DFT results

Within BEEF-vdW, the (100) surface of BiAlO3 in Pnma (5.4 Å film) is found to have an ionisation energy of 5.35 eV.
Within r2SCAN+rVV10, the (100) orthorhombic BaCoO₃ surface in Cmcm, no. 63 (5.7 Å slab) is found to have an ionisation energy of 3.86 eV.
Within r²SCAN, the (100) tetragonal Na₂TlNbO₄ surface in I4̄2m, no. 121 (14.7 Å slab) is found to have an ionisation energy of 6.36 eV.
the (110) triclinic In₆HgTe₄ surface in P1̄, no. 2 (4.0 Å slab) was studied in HSE (remark: doubtful: this k-mesh is coarse for a metal), where its ionisation energy equals 4.91 eV.
A slab model of the (010) surface of NaGaO₂ (thickness ~7 Å, K replacing the outermost Na atoms) was studied in r²SCAN, where its ionisation energy equals 5.05 eV.
The (001) surface of BaSnF6 in Fm-3m (9.1 Å film) was studied in GGA-PBEsol, where its ionisation energy equals 8.99 eV.
Within HISS, the (100) alpha-ThCl₄ surface (9.7 Å slab) is found to have an ionisation energy of 9.79 eV.
The (11-20) surface of Ta2RuNiSi2 in R3m (8.1 Å film) was studied in r²SCAN, where its ionisation energy equals 4.38 eV.
The (111) surface of UN2 in Fm-3m (18.1 Å film) was studied in r²SCAN, where its ionisation energy equals 5.61 eV.
Within GGA-PBEsol, a slab model of the (112̄0) surface of Sr₂BiI (thickness t ≈ 10 Å (ordered-cell indices), P substitution at the outermost Bi sites) is found to have an ionisation energy of 3.36 eV.
the (112̄0) rhombohedral Ba₂PI surface in R3̄m, no. 166 (9.4 Å slab) was studied in HSE, where its ionisation energy equals 3.40 eV.
Within vdW-DF3-opt2, the (110) monoclinic NaSnF₂Cl surface in P2₁/m, no. 11 (10.0 Å slab) is found to have an ionisation energy of 6.17 eV.
Within BLYP, the (001) cubic AuBiAs surface in P2₁3, no. 198 (6.6 Å slab) is found to have an ionisation energy of 4.32 eV.
Within r²SCAN, the (112̄0) rhombohedral Mg₄ZnSe₅ surface in R3m, no. 160 (8.3 Å slab) is found to have an ionisation energy of 6.33 eV.
the (112̄0) trigonal RaCd₂P₂ surface in P3̄m1, no. 164 (8.8 Å slab) was studied in BEEF-vdW, where its ionisation energy equals 4.02 eV.
Within HSE, the (110) monoclinic Ba₂GeO₂Te₂ surface in P2₁/m, no. 11 (9.3 Å slab) is found to have an ionisation energy of 3.47 eV.
the (010) monoclinic PbSnSSe surface in P2₁/m, no. 11 (8.4 Å slab) was studied in r²SCAN, where its ionisation energy equals 4.87 eV.
Within GGA-PBEsol, neutral V_Si (site 1 of 2) in a sheet of SiAs₂ (calculated in a cell of 48 atoms) is found to have an ionisation energy of 4.89 eV.
the (010) monoclinic HgIn₂PbCl₄ surface in C2/m, no. 12 (8.7 Å slab) was studied in r²SCAN, where its ionisation energy equals 5.41 eV.
Within DFT-LDA, the (112̄0) hexagonal CaZnOS surface in P6₃mc, no. 186 (5.6 Å slab) is found to have an ionisation energy of 5.31 eV.
The (010) surface of Zn2SeTe in Cm (10.4 Å film) was studied in r2SCAN+D4, where its ionisation energy equals 5.67 eV.
Within HSE06+D3, a two-dimensional crystal of trigonal BSe in P3̄m1, no. 164 (1-layer) is found to have an ionisation energy of 6.27 eV.
Within r²SCAN, the (100) surface of CdZnO2 in Pna21 (11.8 Å film) is found to have an ionisation energy of 5.64 eV.
the (100) tetragonal Rb₂N₃I surface in P4/mbm, no. 127 (15.5 Å slab) was studied in GGA-PBEsol, where its ionisation energy equals 5.36 eV.
Within HSE, the (100) surface of CaB2C2 in I4/mcm (5.3 Å film) is found to have an ionisation energy of 5.11 eV.
Within HISS, the (101) tetragonal AgPbSeF surface in P4/nmm, no. 129 (11.2 Å slab) is found to have an ionisation energy of 5.81 eV.
Within DFT-LDA, the (110) antifluorite Rb₂O surface (14.2 Å slab) is found to have an ionisation energy of 1.93 eV.
A two-dimensional crystal of rhombohedral SiP in R3m, no. 160 (2-layer stack) was studied in DFT-LDA, where its ionisation energy equals 5.83 eV.
Within DFT-LDA, a two-dimensional crystal of monoclinic Hf₄ZrSe₁₀ in C2/m, no. 12 (1-layer) is found to have an ionisation energy of 5.75 eV.
A neutral Ac vacancy in a sheet of AcFBrI (36-atom cell) was studied in GGA-PBEsol (remark: doubtful), where its ionisation energy equals 6.45 eV.
Within GGA-PBEsol, the (100) tetragonal Sr₂ScO₃F surface in P4/nmm, no. 129 (10.1 Å slab) is found to have an ionisation energy of 4.01 eV.
the (100) orthorhombic In₄GaP₄Sb surface in Imm2, no. 44 (4.2 Å slab) was studied in GGA-PBEsol, where its ionisation energy equals 4.59 eV.